{"formula": "PdTi5", "sg": "Cmmm", "xc": "HISS", "density of states within about 0.4 eV of the Fermi level [states/eV per atom]": 0.704, "shear modulus (Hill average) [GPa]": 63.33, "Young's modulus (Hill average) [GPa]": 165.2, "Poisson's ratio (Hill average)": 0.304}
{"formula": "Mo3ReS6Se2", "sg": "Pmm2", "xc": "MS1", "density of states within about 0.4 eV of the Fermi level [states/eV per atom]": 0.270}
{"formula": "Ta3Ru2Al", "sg": "P4/mmm", "case": "neutral Ta vacancy (next to 4 Al, 4 Ru and 4 Ta), 24-atom cell", "xc": "DFT (r2SCAN)", "density of states within about 0.4 eV of the Fermi level [states/eV per atom]": 0.640}
{"formula": "Cu8Ge", "sg": "I4/mmm", "case": "Co_Cu defect (next to 10 Cu and 2 Ge), 1 in 24", "xc": "DFT (r2SCAN)", "density of states within about 0.4 eV of the Fermi level [states/eV per atom]": 0.327, "spin polarisation near the Fermi level [%]": -6.39}
{"formula": "Si2Ti", "sg": "P3212", "case": "Ag_Ti defect, 1 in 9", "xc": "r2SCAN+SOC", "density of states within about 0.4 eV of the Fermi level [states/eV per atom]": 0.350}
{"formula": "Ga3IrTa2", "sg": "P63/mmc", "case": "V_Ga⁰ defect, 36-atom cell", "xc": "DFT (PBEsol)", "remark": "doubtful: the average over energy may be far from the value at the Fermi level itself, and can even change the other way", "density of states within about 0.4 eV of the Fermi level [states/eV per atom]": 0.527}
{"formula": "Ag8CuIn3", "sg": "P3m1", "case": "V_Ag⁰ defect (site 6 of 8), 48-atom cell", "xc": "HISS", "remark": "doubtful: the cells may differ in a second way, such as a distortion that only some of them made, so their differences needn't come from the stated change", "density of states within about 0.4 eV of the Fermi level [states/eV per atom]": 0.245}
{"formula": "Ta4NbMoC3", "sg": "P3m1", "xc": "hybrid DFT (HSE06)", "density of states within about 0.4 eV of the Fermi level [states/eV per atom]": 0.250}
{"formula": "C3Hf3N4Ti4", "sg": "I4mm", "case": "O_N defect (site 2 of 4), 25% O", "xc": "M11-L", "density of states within about 0.4 eV of the Fermi level [states/eV per atom]": 0.385}
{"formula": "Al6CuPt", "sg": "Pmmm", "case": "Au_Pt defect, 16.7% Au", "xc": "hybrid DFT (HSE06)", "density of states within about 0.4 eV of the Fermi level [states/eV per atom]": 0.286}
{"formula": "ordered Zr0.75Ti0.25N", "sg": "I4/mmm", "case": "O_N defect (next to 1 Ti and 5 Zr), 1 in 16", "xc": "DFT (PBEsol)", "density of states within about 0.4 eV of the Fermi level [states/eV per atom]": 0.397}
{"formula": "Co2HfSi2", "sg": "I4/mmm", "xc": "SG4", "density of states within about 0.4 eV of the Fermi level [states/eV per atom]": 0.544}